First-principles data

formula  symmetry  method  formation energy from the elements [eV per atom]  experimental value
monoclinic C2N2S4  C2  r²SCAN+D4  0.4  -
orthorhombic MgH(BH4)  F222  r2SCAN  -0.2  -
orthorhombic indium monoselenide (InSe)  Pnnm  r2SCAN  -0.6  InSe (phase not stated): formation enthalpy -28.2 kcal/mol (298 K, combustion calorimetry)
double perovskite La2MgMnO6  -  r²SCAN+U  -3.2  -